Simulation summary

| Formula | Space group | Case | Theory | Remark | Result |
|---|---|---|---|---|---|
| diamond-cubic germanium | - | complex formed by substitutional sulfur and substitutional indium, at the measured lattice, charge 0, spin 1/2, about C3v symmetry, nucleus: S with 3 Ge at 2.47 to 2.48 Å and 1 In at 2.65 Å, part of the defect, 2.47 Å from the atom with the most spin | r²SCAN on HSE06 geometries | the cell is far too small for this state; sensitive to the k-mesh | quadrupole coupling eQVzz/h of ³³S 12.7 MHz; net spin on the atom (in its Voronoi cell) 0.051 electrons |
| wurtzite aluminum nitride | P6$_{3}$mc, No. 186 | complex formed by the aluminum vacancy and sulfur substituting for nitrogen, charge 0, spin 1, about Cs symmetry, nucleus: S with 3 Al at 2.25 Å, part of the defect, 2.98 Å from the atom with the most spin | DD-PBE0 on HSE06 geometries | - | quadrupole coupling eQVzz/h of ³³S 2.81 MHz; net spin on the atom (in its Voronoi cell) 0.087 electrons |
| silicon-I | - | complex formed by interstitial nickel and substitutional sulfur, charge +1, spin 1/2, about C1 symmetry, nucleus: S with 1 Ni at 2.22 Å and 3 Si at 2.29 to 2.49 Å, part of the defect, 2.22 Å from the atom with the most spin | PBEsol on HSE06 geometries | - | quadrupole coupling eQVzz/h of ³³S 18.0 MHz; net spin on the atom (in its Voronoi cell) 0.059 electrons |
| cubic diamond (carbon) | - | complex formed by substitutional sulfur and substitutional magnesium, charge +1, spin 1/2, about C3v symmetry, nucleus: S with 3 C at 1.75 Å and 1 Mg at 2.16 Å, part of the defect, 2.52 Å from the atom with the most spin | DD-PBE0 on HSE06 geometries | - | quadrupole coupling eQVzz/h of ³³S 19.7 MHz; net spin on the atom (in its Voronoi cell) 0.103 electrons |
| wurtzite GaN | P63mc | Cd on Ga's site next to S on N's site, charge +1, spin 1/2, about C1 symmetry, nucleus: S with 3 Ga at 2.22 to 2.24 Å and 1 Cd at 2.40 Å, part of the defect, 3.48 Å from the atom with the most spin | PBEsol on HSE06 geometries | - | quadrupole coupling eQVzz/h of ³³S 7.17 MHz; net spin on the atom (in its Voronoi cell) 0.015 electrons |
| alpha-quartz silicon dioxide | P3$_{2}$21, No. 154 | complex formed by the silicon vacancy and sulfur substituting for oxygen, charge -1, spin 1/2, about C1 symmetry, nucleus: S with 1 O at 1.63 Å and 1 Si at 2.26 Å, part of the defect and with the most spin | HSE | this charge is never the stable one | quadrupole coupling eQVzz/h of ³³S -44.9 MHz; field-gradient asymmetry η 0.57; net spin on the atom (in its Voronoi cell) 0.563 electrons; net s spin on the atom (in its PAW sphere) 0.023 electrons; net p spin on the atom (in its PAW sphere) 0.367 electrons; net d spin on the atom (in its PAW sphere) 0.009 electrons |
| wurtzite ZnO | P63mc | Cu on Zn's site next to S on O's site, charge +1, spin 1, about Cs symmetry, nucleus: S with 1 Cu at 2.24 Å and 3 Zn at 2.29 Å, part of the defect, 2.24 Å from the atom with the most spin | DD-PBE0 on HSE06 geometries | - | quadrupole coupling eQVzz/h of ³³S -24.5 MHz; net spin on the atom (in its Voronoi cell) 0.375 electrons |
| zincblende gallium(III) arsenide | - | complex formed by sulfur substituting for arsenic and a gallium antisite on the arsenic site, charge +1, spin 1, about Cs symmetry, nucleus: S with 4 Ga at 2.44 to 2.50 Å, part of the defect, 4.03 Å from the atom with the most spin | PBEsol on HSE06 geometries | the ground state is unsure | quadrupole coupling eQVzz/h of ³³S 3.34 MHz; net spin on the atom (in its Voronoi cell) 0.006 electrons |
| monoclinic HfO2 | P21/c | Mg on Hf's site next to S on O's site, charge -1, spin 1/2, on the O site with 3 Hf at a mean 2.08 Å, about C1 symmetry, nucleus: S with 1 O at 2.31 Å, 1 Mg at 2.36 Å and 3 Hf at 2.47 to 2.88 Å, part of the defect and with the most spin | r²SCAN on HSE06 geometries | this charge is never the stable one | quadrupole coupling eQVzz/h of ³³S -32.1 MHz; net spin on the atom (in its Voronoi cell) 0.479 electrons |